DFT results

trigonal YAcPuO₆ (yttrium actinium plutonium oxide) in P3̄1c by r²SCAN => ab-plane hole mass 9.7 m_e, m*_h,∥c 10 m_e
orthorhombic Ca₃SiH₂ in Cmcm by r²SCAN => hole effective mass along [100] 0.28 m_e, effective hole mass parallel to b 2.3 m_e, m*_h,∥c 2.9 m_e
tetragonal RbGeF₅ in P4/mmm by r²SCAN => ab-plane hole mass 3.4 m_e
rhombohedral Tl₂H₂Te in R3̄m by r2SCAN+rVV10 => ab-plane hole mass 0.37 m_e, m*_h,∥c 0.46 m_e
triclinic Ba₂Zn₇F₁₈ (barium zinc fluoride) in P1̄ by r²SCAN => hole effective mass at 21° from the b axis 5.0 m_e, hole effective mass at 25° from the c* axis 13 m_e, hole effective mass at 8° from the normal to the bc plane 19 m_e
(NH4)4P2O7 in C2/c by r2SCAN+rVV10 => effective hole mass parallel to b 10 m_e, hole effective mass along [100] 21 m_e
Rb4KTl3Cl8 in R-3m by r2SCAN+rVV10 => ab-plane hole mass 4.6 m_e, m*_h,∥c 5.3 m_e
triclinic Ba₂SeS₆ in P1̄ by r2SCAN+rVV10 => m*_h,∥c 1.2 m_e, hole effective mass at 14° from [110] 1.9 m_e, hole effective mass at 13° from [11̄0] 16 m_e
C16H14F6N4O6S2Te2 in P-1 by r2SCAN+rVV10 => hole effective mass at 9° from [110] 2.1 m_e, hole effective mass at 20° from [11̄0] 6.7 m_e
Tl2CaNpS4 in P2/m by r2SCAN+rVV10 => hole effective mass at 9° from the c* axis 0.35 m_e, effective hole mass parallel to b 0.75 m_e, m_h at 9° to [100] 1.1 m_e
triclinic NaTl₂TiBr₆ (sodium thallium titanium bromide) in P1̄ by r2SCAN+U+rVV10 => hole effective mass at 11° from the b axis 1.8 m_e, hole effective mass at 15° from the c* axis 5.5 m_e, hole effective mass at 11° from the normal to the bc plane 7.9 m_e
tetragonal Cs₂TlHCl₆ in I4mm by r2SCAN+rVV10 => ab-plane hole mass 1.9 m_e
rhombohedral CdGaPS in R3m by r²SCAN => ab-plane hole mass 0.36 m_e, m*_h,∥c 1.4 m_e
RbCuFe2Br8 in C2/m by r2SCAN+U+rVV10 => hole effective mass at 4° from the normal to the bc plane 6.7 m_e, effective mass of holes at 4° to the c-axis 18 m_e, effective hole mass parallel to b 19 m_e
monoclinic InHCl₄ in C2/c by r2SCAN+rVV10 => hole effective mass at 5° from the normal to the bc plane 3.4 m_e, effective mass of holes at 5° to the c-axis 11 m_e, effective hole mass parallel to b 33 m_e
monoclinic Ho₃NSe₃ in C2/c by r²SCAN => hole effective mass at 3° from [101̄] 0.33 m_e, hole effective mass at 8° from [101] 1.1 m_e, effective hole mass parallel to b 1.2 m_e